DFT results

## AlCo$_5$NbTi (space group Pmm2)
rSCAN results
density of states within about 0.2 eV of the Fermi energy: 0.729 states/eV per atom

## Bi$_2$GeHg (space group I$\bar{4}$2d), under uniaxial strain of +1.6% in the [110] direction, other dimensions fixed
r²SCAN results
density of states within about 0.2 eV of the Fermi energy: 0.156 states/eV per atom
total energy per atom referenced to zero strain: 1.498 meV atom⁻¹
uniaxial stress (tension positive): 0.966 GPa

## Ge$_2$NbZr (space group P$\bar{6}$m2), at a pressure of 5 GPa
GGA-PBEsol results
density of states within about 0.2 eV of the Fermi energy: 0.522 states/eV per atom
mean Fermi velocity ⟨v$_F$⟩: 5.193 10⁵ m/s

## Ag$_3$Cu$_7$ (space group C2/m)
GGA-PBEsol results
density of states within about 0.2 eV of the Fermi energy: 0.282 states/eV per atom

## Mo$_2$Te$_6$W (space group C2/m)
HISS results
remark: doubtful: the average over energy may be far from the value at the Fermi level itself, and can even change the other way
density of states within about 0.2 eV of the Fermi energy: 0.447 states/eV per atom

## CoNiPd$_2$ (space group I4/mmm)
HSE results
density of states within about 0.2 eV of the Fermi energy: 0.325 states/eV per atom
near-E$_F$ spin polarization: -30.65 %
largest local spin magnetic moment μ$_{spin}$: 2.446 Bohr magnetons

## GeSi$_3$W$_2$ (space group Amm2), under uniaxial strain of +2.4% in the [100] direction, other dimensions fixed
GGA-PBEsol results
density of states within about 0.2 eV of the Fermi energy: 0.116 states/eV per atom
total energy per atom referenced to zero strain: 10.98 meV atom⁻¹
uniaxial stress (tension positive): 10.35 GPa

## CCr$_4$Cu$_2$N (space group Pmm2), ε_[001] = +0.75%, uniaxial
r²SCAN results
remark: doubtful
density of states within about 0.2 eV of the Fermi energy: 0.703 states/eV per atom
near-E$_F$ spin polarization: -14.34 %
largest local spin magnetic moment μ$_{spin}$: 2.450 Bohr magnetons

## Nb$_8$Tl (space group I4/mmm)
rMS-RPBEl results
density of states within about 0.2 eV of the Fermi energy: 1.036 states/eV per atom

## VTiTaGe3 (space group Imm2), at 10 GPa
GGA-PBEsol results
density of states within about 0.2 eV of the Fermi energy: 0.737 states/eV per atom

## AsCu$_3$Se$_4$ (space group P$\bar{4}$3m), ε_[001] = -2%, uniaxial
HSE results
density of states within about 0.2 eV of the Fermi energy: 0.162 states/eV per atom

## CrSi2 (space group P4/mmm)
LDA results
remark: not the ground state
density of states within about 0.2 eV of the Fermi energy: 0.944 states/eV per atom
mean Fermi velocity ⟨v$_F$⟩: 2.286 10⁵ m/s
near-E$_F$ spin polarization: 1.36 %
largest local spin magnetic moment μ$_{spin}$: 0.942 Bohr magnetons

## MoNb (space group Pm$\bar{3}$m)
r²SCAN results
density of states within about 0.2 eV of the Fermi energy: 0.551 states/eV per atom
mean Fermi velocity ⟨v$_F$⟩: 8.779 10⁵ m/s
relative energy vs. the Imm2 polymorph: -30.66 meV atom⁻¹

## LiScZrCoCu2Al3 (space group Pm)
LDA results
density of states within about 0.2 eV of the Fermi energy: 0.745 states/eV per atom

## dititanium carbide (space group P$\bar{3}$m1)
WC results
density of states within about 0.2 eV of the Fermi energy: 0.798 states/eV per atom
mean Fermi velocity ⟨v$_F$⟩: 2.386 10⁵ m/s

## P$_4$SSc$_5$ (space group I4/mmm)
EV93 results
density of states within about 0.2 eV of the Fermi energy: 0.200 states/eV per atom

## CoIr (space group P3m1)
TM results
density of states within about 0.2 eV of the Fermi energy: 1.054 states/eV per atom
mean Fermi velocity ⟨v$_F$⟩: 3.428 10⁵ m/s
near-E$_F$ spin polarization: -22.90 %
largest local spin magnetic moment μ$_{spin}$: 1.699 Bohr magnetons

## C$_2$Cr$_3$HfN$_2$ (space group C2/m)
LDA results
density of states within about 0.2 eV of the Fermi energy: 0.446 states/eV per atom

## Al$_3$ReSi$_2$Zr$_3$ (space group P$\bar{6}$2m), ε_[0001] = +2%, uniaxial
vdW-DF3-opt2 results
density of states within about 0.2 eV of the Fermi energy: 0.561 states/eV per atom

## CaPt$_4$Sb$_4$Sr (space group P4mm), +4.5% (001) biaxial strain, out-of-plane dimension fixed
WC results
remark: doubtful
density of states within about 0.2 eV of the Fermi energy: 0.525 states/eV per atom

## AlCo$_3$Pt (space group Imm2), using the PtCu$_3$Al cell parameters
HSE results
density of states within about 0.2 eV of the Fermi energy: 0.248 states/eV per atom
near-E$_F$ spin polarization: -1.39 %
largest local spin magnetic moment μ$_{spin}$: 2.345 Bohr magnetons

## Co3Pt2PdNi2 (space group Pmmm), +1.2% uniaxial strain along [001]
rSCAN results
density of states within about 0.2 eV of the Fermi energy: 0.816 states/eV per atom
near-E$_F$ spin polarization: -63.64 %
largest local spin magnetic moment μ$_{spin}$: 2.134 Bohr magnetons

## HfInMg$_2$ (space group P4/mmm)
HSEsol results
density of states within about 0.2 eV of the Fermi energy: 0.330 states/eV per atom
mean Fermi velocity ⟨v$_F$⟩: 6.524 10⁵ m/s

## CoCuNb$_2$ (space group I4/mmm), ε_[110] = -1.5%, uniaxial
GGA-PBEsol results
density of states within about 0.2 eV of the Fermi energy: 0.868 states/eV per atom
total energy per atom referenced to zero strain: 2.791 meV atom⁻¹
uniaxial stress (tension positive): -4.367 GPa

## CuNb$_8$ (space group I4/mmm)
GGA-PBEsol results
density of states within about 0.2 eV of the Fermi energy: 1.014 states/eV per atom

## Cu$_2$O$_5$Ru (space group I4mm), (001) biaxial strain, ε = -0.8%
rev-vdW-DF2 results
density of states within about 0.2 eV of the Fermi energy: 0.231 states/eV per atom
total energy per atom referenced to zero strain: 1.439 meV atom⁻¹
half-trace of the in-plane stress tensor (compression negative): -1.695 GPa

## AlB2-type VB2 (space group P6/mmm)
LDA results
density of states within about 0.2 eV of the Fermi energy: 0.384 states/eV per atom
mean Fermi velocity ⟨v$_F$⟩: 5.158 10⁵ m/s
Voigt–Reuss–Hill shear modulus: 267.8 GPa
E$_{VRH}$: 626.3 GPa
elastic stiffness c11: 742.5 GPa
elastic stiffness c12: 132.7 GPa
experimental value: Young's modulus = 510 GPa

## MoS$_6$SnV (space group P3m1), at a pressure of 1 GPa
r²SCAN+rVV10 results
density of states within about 0.2 eV of the Fermi energy: 0.285 states/eV per atom
near-E$_F$ spin polarization: 52.61 %
largest local spin magnetic moment μ$_{spin}$: 1.282 Bohr magnetons

## Sc5Co4In (space group P4/mmm)
GGA-PBEsol results
density of states within about 0.2 eV of the Fermi energy: 0.498 states/eV per atom
near-E$_F$ spin polarization: 27.60 %
largest local spin magnetic moment μ$_{spin}$: 0.534 Bohr magnetons
magnetocrystalline anisotropy energy (positive for an easy axis): -0.004 meV atom⁻¹
MAE density (easy axis if positive): -0.043 MJ/m³
orbital magnetic moment of the most magnetic element: 0.020 Bohr magnetons

## Co$_3$MoW$_2$ (space group Pmm2), (010) biaxial strain, ε = +2.4%
GGA-PBEsol results
density of states within about 0.2 eV of the Fermi energy: 1.188 states/eV per atom
half-trace of the in-plane stress tensor (compression negative): 5.330 GPa

## Hf$_2$Se$_4$SnTe$_2$ (space group C2/m)
r²SCAN-L results
density of states within about 0.2 eV of the Fermi energy: 0.197 states/eV per atom

## AlC$_2$SiTi$_4$ (space group P$\bar{6}$m2)
GGA-PBEsol results
density of states within about 0.2 eV of the Fermi energy: 0.384 states/eV per atom